DFT results

Formula  Symmetry  Functional  Result
WC-type MoN  P-6m2  DFT (LDA)  density of states N(E) averaged over approximately EF ± 0.2 eV 0.524 states/eV per atom; Fermi velocity averaged over the Fermi surface 6.469 10⁵ m/s
AuCs2F6Pt  Fm-3m  DFT-PBE  ρ 6.529 g/cm^3; mean distance to the closest neighbouring atom 2.349 Å; lattice parameter a 9.226 Å; ⟨d⟩ from the Pt site to its 6 NNs 2.055 Å